When interstitial Fe in zinc-blende InAs [F-43m] is calculated with HSE (remark: this charge state isn't settled), the nearest-neighbour Fe–As distance, charge state +2 is 2.57 Å.